Computed values

Crystal  Case  Functional  Eckart tunneling factor at the highest transition state (100 °C)  Eckart tunneling factor at the highest transition state (200 °C)  Eckart tunneling factor at the highest transition state (300 °C)  Eckart tunneling factor at the highest transition state (400 °C)
vapor-phase conversion of WO2Cl2 and SiH2Cl2 into WH(O)2Cl and SiHCl3 by exchange of ligands  -  ωB97M-V//ωB97X-D3(BJ)  1  1  1  1
gas-phase conversion of Si(OCH3)4 to Si(OCH3)3(SCH3) via protonolysis by CH3SH with release of CH3OH  -  ωB97M-V//ωB97X-D3(BJ)  1.1  1  1  1
gas-phase protolysis Ni(CH2CHCH2)Cp + CH3C(O)OH → Ni(CH2CHCH2)(CH3C(O)O) + CpH  -  ωB97M-V//ωB97X-D3(BJ)  4.9  2.6  1.9  1.6
gas-phase insertion pathway from Ti(CH3)Cl3 + SiF2 to Ti(SiClF2)(CH3)Cl2  -  ωB97M-V//ωB97X-D3(BJ)  1  1  1  1
gas-phase ligand exchange NiCl2 + Si(CH3)3(N(CH3)2) → Ni(N(CH3)2)Cl + SiCl(CH3)3  -  ωB97M-V//ωB97X-D3(BJ)  1  1  1  1
vapor-phase conversion of SiH3F and BH3 into SiH4 and BH2F by exchange of ligands  -  ωB97M-V//ωB97X-D3(BJ)  1.1  1  1  1
the gas-phase insertion SiCl(CH3)3 + GeH2 → CH3Si(CH3)2GeH2Cl  -  ωB97M-V//ωB97X-D3(BJ)  1  1  1  1
the gas-phase protolysis TaBr4Cl + HCl → TaBr3Cl2 + HBr  -  ωB97M-V//ωB97X-D3(BJ)  1.2  1.1  1.1  1.1
the gas-phase ligand exchange CrO2Cl2 + AlH(CH3)2 → CrH(O)2Cl + Al(CH3)2Cl  -  ωB97M-V//ωB97X-D3(BJ)  1  1  1  1
gas-phase protolysis Rh(EtCp)(cod) + CH3OH → Rh(CH3O)(cod) + EtCpH  EtCpH: 1-ethylcyclopentadiene, cod: 1,5-cyclooctadiene  ωB97M-V//ωB97X-D3(BJ)  1  1  1  1
the gas-phase ligand exchange Ti(N(CH3)2)2Cl2 + SiH2Cl2 → Ti(N(CH3)2)Cl3 + SiH2ClN(CH3)2  -  ωB97M-V//ωB97X-D3(BJ)  1  1  1  1